Simulation summary

trigonal GaAl2N3 (space group P3m1, #156), (0001) plane strained biaxially by -2% / GGA-PBE / m_h* (harmonic average over directions) 0.691 m_0 / energy difference ΔE with respect to the unstrained lattice 12.64 meV per atom / average in-plane normal stress (+ tensile, − compressive) -9.367 GPa
Mg4Si3GeN8 (space group P1) / GGA-PBEsol / calculated lowest direct band-gap energy E_dir 4.028 eV
TiC (space group Fm-3m), on the lattice of TiN / DFT-LDA / Poisson's ratio from the Hill-averaged bulk and shear moduli 0.236 / isotropic aggregate V_P 11.08 km/s / transverse elastic wave velocity in the polycrystal 6.512 km/s / Debye temperature Θ_D from the average sound velocity 1027 K; vs lab value: unstrained TiC (Fm-3m): Poisson's ratio 0.19 (bulk value), longitudinal speed of sound 10.09 km/s (ceramic, 96% dense, pulse-echo ultrasonic), transverse speed of sound 6.1 km/s (ceramic, 96% dense, pulse-echo ultrasonic), Debye temperature 860 K (calorimetric)
bixbyite indium oxide (space group Ia-3, #206) / mBJ / effective mass of electrons 0.30 m_0; vs lab value: electron mass 0.3 m_e (crystalline)